Calculated properties

WC predicts that La3HgO in Pm-3m has a mean atomic volume of 24.8 Å^3/atom. GGA-PBEsol predicts that CsAgAu2Se2 in C2/m (+0.8% biaxial strain in the (001) plane) has a mean atomic volume of 30.6 Å^3/atom.